DFT results

With HSE, we obtain for the (110) surface of Ga3AlP4 (space group I-42m) (ending in GaAlP2 over Ga2P2, from the bulk band edges) a valence band maximum below the vacuum level of 5.84 eV. With RPA+ on HSE06's orbitals, we obtain for vacancy-assisted diffusion of substitutional boron on silicon sites in 3C-silicon carbide (q=0, unpaired electrons: 1) (remark: The program warned of lost_moment; this method missed its lab check) a 3D migration barrier of 7.70 eV. Calculations on CuPt-ordered Ga2AsP(01-18) (terminated by Ga2AsP over Ga2AsP, from the bulk band edges) with r²SCAN yield a valence band maximum below the vacuum level of 5.21 eV. Calculations on Mn(C4H4N2)2(SeCN)2 (space group C2/m) with r²SCAN+rVV10 yield a theoretical bandgap energy of 1.16 eV. With r²SCAN with HSE06 band edges, we obtain for calcium-site lanthanum in MgCa2Li4Si2N6 (space group C2/m) (in the growth that favours it most) (remark: further charges may be stable) an energy of formation for net charge +1 with the electron chemical potential at the VBM of -1.53 eV. Calculations on the (10-11) surface of YGa2 (space group P6/mmm) (ending in Ga over Y) with r²SCAN yield a γ_surf of 1.12 J m⁻². With r²SCAN, we obtain for a (10-1) slab of wollastonite (calcium metasilicate) (space group P-1) (terminated by O (out of Ca2O) over 2 Ca (out of Ca2O) and O) a γ_surf of 0.91 J m⁻². With HSE, we obtain for cadmium-site lithium in magnesium mercury cadmium telluride MgHg2CdTe4 (space group I-42m) (remark: further charges may be stable) a transition level ε(+1/-1) measured from the VBM of 0.13 eV and a transition level ε(+1/-1) measured down from the CBM of 0.98 eV.